{"formula": "La3PSe2", "sg": "#12", "case": "neutral phosphorus self-interstitial (P_i), 36-atom simulation cell, with respect to the elemental phases", "xc": "DFT-r2SCAN", "ΔEf [eV]": 1.58}
{"formula": "Ga4BAs5", "sg": "#82", "case": "neutral vacancy on the arsenic sublattice (VAs) (next to 4 Ga), 40-atom simulation cell, with respect to the elemental phases", "xc": "mBEEF", "remark": "doubtful: it includes the strain energy of another functional's geometry", "ΔEf [eV]": 3.50}
{"formula": "La4Ni3Sb8", "sg": "#42", "case": "neutral vacancy on the nickel sublattice (VNi) (site 1 of 2), 30-atom simulation cell, with respect to the elemental phases", "xc": "DFT-HSE06", "remark": "doubtful: it includes the strain energy of another functional's geometry", "ΔEf [eV]": 0.61}
{"formula": "Ca3IrSn3", "sg": "#2", "case": "neutral calcium self-interstitial (Ca_i), 28-atom simulation cell, with respect to the elemental phases", "xc": "PET-OMat-S (machine-learned potential)", "ΔEf [eV]": 1.08}
{"formula": "Rb2SeF4Br2", "sg": "#139", "case": "neutral selenium self-interstitial (Se_i), 36-atom simulation cell, with respect to the elemental phases", "xc": "r²SCAN+D3(BJ)-ATM", "ΔEf [eV]": 1.12}
{"formula": "NbMo7", "sg": "R-3m", "case": "neutral Mo vacancy (site 3 of 3), 32-atom cell, Mo-rich", "xc": "DFT-HSE06", "remark": "doubtful: it includes the strain energy of another functional's geometry", "ΔEf [eV]": 4.21}
{"formula": "ScIrRh6", "sg": "#225", "case": "neutral vacancy on the scandium sublattice (VSc), 32-atom simulation cell, with respect to the elemental phases", "xc": "PET-OMAD-S (machine-learned potential)", "ΔEf [eV]": 4.42}
{"formula": "MgCd3SeTe3", "sg": "#156", "case": "neutral tellurium-on-cadmium antisite (TeCd) (next to 1 Se and 3 Te), 32-atom simulation cell, with respect to the elemental phases", "xc": "DFT-PBEsol", "ΔEf [eV]": 2.26}